formula  symmetry  system  functional  surface energy [J/m²]
Sc2AsSe  R-3m  (0001) surface, ending in half a plane of Se over Sc  r²SCAN  1.16
PtGeSeS2  C2/m  (20-1) surface, ending in Se over Pt  r²SCAN+rVV10  0.19
Al2(HPO3)3 (10-10) surface  P6_3/m, hexagonal  top layer H, then P  r²SCAN  0.55
Ca3Al2TiO8 (100) surface  P2_1, monoclinic  top layer half a plane of O, then 2 O  r²SCAN  1.46
SrPdGa3 (101) surface  Cmcm, orthorhombic  top layer Ga, then SrPdGa  r²SCAN  1.03
BaAl2Se4  Cccm  (001) surface, ending in half a plane of Ba over Se  r²SCAN+rVV10  0.55
CoGe2 (110) surface  Cmce, orthorhombic  top layer Ge, then Co  r²SCAN  1.34
Ba5Si2N6 (021) surface  P2_12_12_1, orthorhombic  top layer 2 Ba, then Ba, N, N and 2 Ba  r²SCAN  0.70
Sr6YFe(BO3)6 (11-20) surface  R-3, rhombohedral  top layer SrO, then Sr  r²SCAN+U  1.01
CaIn (101) surface  I4/mmm, tetragonal  top layer 2 In, then Ca  r²SCAN  0.76
Ca3AsN (100) surface  Pnma, orthorhombic  top layer Ca, then CaAsN  r²SCAN  0.89
La10S19 (001) surface  P4_2/n, tetragonal  top layer 2 S, then S  r²SCAN  0.57
gamma-CuTi-type TiAg (001) surface  -  top layer Ag, then Ti  r²SCAN  0.96
Y2AlCrO6  P21/c  (10-1) surface, ending in 2 O over O  r²SCAN+U  1.81
Ba2V2Te2O11  P21/m  (100) surface, ending in 2 O over 2 Ba  r²SCAN  0.53
CoPSe (100) surface  Pbca, orthorhombic  top layer PSe, then Co  r²SCAN  1.21
La5Ru2Sn (110) surface  I4/mcm, tetragonal  top layer half a plane of La4Ru2, then Ru  r²SCAN  0.88
ScMn2Ga5 (103) surface  I4/mmm, tetragonal  top layer half a plane of Ga, then half a plane of Sc, half a plane of Ga and Mn  r²SCAN  1.39
CsCl-type HoRh (100) surface  -  top layer half a plane of Ho, then Rh  r²SCAN  1.83
NiPt2O6 (0001) surface  P-31m, trigonal  top layer half a plane of Ni, then 3 O  r²SCAN  0.70
Ir3Si2 (01-11) surface  P-3m1, trigonal  top layer Si, then 3 Ir  r²SCAN  2.15
Ba3Bi2Se6 (001) surface  C2/m, monoclinic  top layer half a plane of Se, then Bi  r²SCAN+rVV10  0.52
Ho6Ni2Sn (100) surface  Immm, orthorhombic  top layer Ho, then Ho and Ho2Ni2Sn  r²SCAN  1.15
TiTa3Nb (010) surface  C2/m, monoclinic  top layer TiTa3Nb, then TiTa3Nb  r²SCAN  2.33